Computed values

According to the study of doping limits (r²SCAN+rVV10, against HSE06's band edges), trigonal ordered Ba0.5Ca0.5Te [P-3m1, no. 164] has a p-type doping limit above the valence-band top of -0.48 eV and a n-type doping limit below the conduction-band bottom of -1.36 eV.

According to the study of doping limits (r²SCAN+rVV10, against HSE06's band edges), rhombohedral InHgAsSe [R3m, no. 160] has a p-type doping limit above the valence-band top of 0.77 eV.

According to the study of doping limits (r²SCAN+rVV10, against HSE06's band edges), CsAlTe2 [C2/c] has a p-type doping limit above the valence-band top of -0.47 eV and a n-type doping limit below the conduction-band bottom of 0.17 eV.

At the the study of doping limits (r²SCAN+rVV10, against HSE06's band edges) level, orthorhombic ordered Cd0.5Zn0.5S [Pmn2_1, no. 31] shows a p-type doping limit above the valence-band top of -0.32 eV, a n-type doping limit below the conduction-band bottom of -0.22 eV and a higher doping limit of -0.22 eV.

At the the study of doping limits (r²SCAN, against HSE06's band edges) level, triclinic Al2Mg5Na4SiP8 [P1, no. 1] shows a p-type doping limit above the valence-band top of 0.95 eV, a n-type doping limit below the conduction-band bottom of 0.90 eV and a lower doping limit of 0.90 eV.

At the the study of doping limits (r²SCAN, against HSE06's band edges) level, monoclinic Al2MgSi2C4 [P2_1/c, no. 14] shows a p-type doping limit above the valence-band top of 0.51 eV, a n-type doping limit below the conduction-band bottom of 1.77 eV and a lower doping limit of 0.51 eV.

According to the study of doping limits (r²SCAN+rVV10, against HSE06's band edges), K4BeAs2 [R-3m] has a p-type doping limit above the valence-band top of 0.75 eV and a n-type doping limit below the conduction-band bottom of -0.83 eV.

According to the study of doping limits (r²SCAN, against HSE06's band edges), orthorhombic Al4SiC4 [Pnma, no. 62] has a p-type doping limit above the valence-band top of 1.14 eV, a n-type doping limit below the conduction-band bottom of 0.50 eV and a lower doping limit of 0.50 eV.